Simulation summary

* RhCoAs2 (P2_1/m, No. 11): r²SCAN lattice parameter along the a axis 5.473 Å, lattice constant b 3.531 Å, lattice parameter c 5.950 Å, volumetric mass density 9.002 g/cm³, average distance from each atom to its closest neighbor 2.347 Å, angle β between the conventional lattice vectors a and c 90.23 °
* InZn4Cu5 (P4/mmm, No. 123), -0.8% uniaxial strain along [110]: r²SCAN lattice parameter along the a axis 3.004 Å, lattice parameter c 14.66 Å, volumetric mass density 8.712 g/cm³, average distance from each atom to its closest neighbor 2.549 Å, shortest bond length from In to its first coordination sphere 2.781 Å, longest In bond length in the first coordination shell 3.170 Å
* RuRbS2 (C2/c, No. 15), at 4.5 GPa: r²SCAN lattice parameter along the a axis 6.798 Å, lattice constant b 10.83 Å, lattice parameter c 5.422 Å, volumetric mass density 4.559 g/cm³, average distance from each atom to its closest neighbor 2.481 Å, shortest bond length from Rb to its first coordination sphere 3.221 Å
* ZnCd2Mg2S5 (Cm, No. 8): GGA-PBEsol lattice parameter along the a axis 13.26 Å, lattice constant b 3.998 Å, lattice parameter c 9.820 Å, volumetric mass density 3.653 g/cm³, average distance from each atom to its closest neighbor 2.412 Å, angle β between the conventional lattice vectors a and c 119.3 °